DFT results

Calculations on one CO molecule in amorphous SiBCN with 8 at.% H (Si28B24N54C8H10 model) with r²SCAN on r²SCAN+rVV10 geometries (remark: not checked against measurements; the glass is a bond-switching model; for the intact gas, which may also react with the glass; in some cells counted from a lower form of the glass) yield an E_sol (most stable site, vs. free gas, < 0 if bound, median of 5 cells) of -0.16 eV. Calculations on one H2 molecule in a-HfSiO4 with r²SCAN on r²SCAN+rVV10 geometries (remark: not checked against measurements; a learned potential made the glass) yield an E_sol (most stable site, vs. free gas, < 0 if bound, median of 5 cells) of -0.07 eV.